CuFeVO₅ [Pnnm] by r²SCAN -> modulus of elasticity in shear 31 GPa, Young's modulus 79 GPa
NbV₂S [Cmcm] by r²SCAN -> modulus of elasticity in shear 100 GPa, Young's modulus 258 GPa
TaBeB [P-6m2] by r²SCAN -> modulus of elasticity in shear 239 GPa, Young's modulus 546 GPa
Hf₂Nb₂Fe₄Ge₃Si₄ [Cmm2] by r²SCAN -> modulus of elasticity in shear 55 GPa, Young's modulus 146 GPa
SrFe5OsO11 [Pnma] by r2SCAN+U -> modulus of elasticity in shear 80 GPa, Young's modulus 209 GPa
NdMn₂Si₂ [I4/mmm] by r²SCAN -> modulus of elasticity in shear 69 GPa, Young's modulus 165 GPa
BaAcGe₃ [I4̄2d] by r²SCAN -> modulus of elasticity in shear 27 GPa, Young's modulus 68 GPa
Na₂CoP₂O₇ [P4̄2₁m] by r2SCAN+U+rVV10 -> modulus of elasticity in shear 19 GPa, Young's modulus 52 GPa
guanajuatite (Bi₂Se₃) by r2SCAN+rVV10 -> modulus of elasticity in shear 14 GPa, Young's modulus 37 GPa; vs observed: Bi2Se3 (R-3m): Young's modulus = 58.6 GPa (film, polycrystalline, (00l)-textured, nanoindentation)
B₂S [P3̄m1] by r²SCAN -> modulus of elasticity in shear 114 GPa, Young's modulus 277 GPa
B3 AlP by r2SCAN+rVV10 -> modulus of elasticity in shear 51 GPa, Young's modulus 129 GPa
KSr₂LaFe₂Os₂O₁₂ [P4/mmm] by r2SCAN+U -> modulus of elasticity in shear 98 GPa, Young's modulus 249 GPa
Sr2NiO4 [I4/mmm] by r²SCAN -> modulus of elasticity in shear 48 GPa, Young's modulus 129 GPa
Rh₇IrAl₈ [Pm3̄m] by r²SCAN -> modulus of elasticity in shear 116 GPa, Young's modulus 296 GPa
ordered Hf₀.₅Zr₀.₅Fe₂ [F4̄3m] by r²SCAN -> modulus of elasticity in shear 91 GPa, Young's modulus 225 GPa
CuCrO₄ [Cmcm] by r2SCAN+U -> modulus of elasticity in shear 41 GPa, Young's modulus 106 GPa